Calculated properties

1. SO2(OH)⁺ + OH dissociation channel of isolated H2SO4⁺, parent molecule: sulfuric acid: ωB97M-V//ωB97X-D3(BJ) (remark: not checked against measurements) dissociation energy at 0 K 2.05 eV
2. perovskite (SrHfO3)_8 cell with 1 O missing and Y occupying 2 of the Hf positions, lowest arrangement found, stress-free, space group Pm, pseudocubic axes a ≤ b ≤ c: DFT (LDA) (remark: not checked against measurements; includes local shifts around the defects) mean Hf polar displacement along the a axis 0.000 Å, average polar shift of Hf in the b direction 0.024 Å, average polar shift of Hf in the c direction 0.031 Å, P_ion (formal charges) 3.6 μC/cm2
3. bare TiN(100) slab, reaction Ru(chd)(CO)3 → Ru(chd)(CO)2* + CO* (Ru(chd)(CO)3 = tricarbonyl(1,3-cyclohexadiene)ruthenium) at a full inhibitor layer of pyridine (bound by pyridine → C5H4N* + ½ H2; 4.5 per nm²), 1.78 nm² cell: rev-vdW-DF2//r2SCAN+rVV10 (remark: not checked against measurements) reaction energy to the adsorbed products, relative to the separated reactants 1.16 eV
4. an isolated pair of neutral Co and Re atoms, lowest electronic state found, head-on collision, by centre-of-mass energy: scalar-relativistic PBE0 (remark: not checked against measurements; lacks spin-orbit coupling, which matters here) classical turning point at 1 eV 1.805 Å, classical turning point at 3 eV 1.677 Å, classical turning point at 10 eV 1.474 Å, classical turning point at 30 eV 1.276 Å, classical turning point at 100 eV 1.054 Å
5. abstraction Zn(C2H5)2(g) + CH3(g) → Zn(CH3CH)(C2H5)(g) + CH4(g): transition-state theory with Eckart tunneling on ωB97M-V//ωB97X-D3(BJ) log10 of the per-collision reaction probability at 100 °C in the high-pressure limit -8.9, log10 of the per-collision reaction probability at 200 °C in the high-pressure limit -7.9, log10 of the per-collision reaction probability at 300 °C in the high-pressure limit -7.2, log10 of the per-collision reaction probability at 400 °C in the high-pressure limit -6.7
6. Gd-doped polar orthorhombic ZrO2 (Pca2₁) with Gd on 6.25% of cation sites and charge-compensating vacancies on 1.56% of O sites, (001) film at -3% biaxial strain, one quasi-random Zr30Gd2O63 cell: DFT-PBEsol (remark: not checked against measurements; 4f levels left out) calculated band gap (counting any defect levels) 3.57 eV
7. coincidence interface of C54 TiSi2(001) with Ti-terminated TiN(111), matched at 7:19 surface cells, rotated by 4.2°, TiN strained by -3.1% and -3.6%, with a the shortest axis and c the longest: r2SCAN+rVV10 (remark: not checked against measurements; an idealized interface; the partner is strained, as a thick film wouldn't be; the interface was relaxed in a higher electronic state) work of cleavage in TiSi2, interfacial layer retained at the interface 3.40 J/m^2
8. SiCl2 adsorption on Si(100)-2×1 with a single Cl on each atom of every dimer, coverage 0.85 per nm², reacted: SiCl3 (with Cl from the surface, on Si): HSE06-D3//r2SCAN+rVV10 (remark: not checked against measurements; other products may be lower) reactive adsorption energy relative to the gas-phase molecule (negative = exothermic) -1.75 eV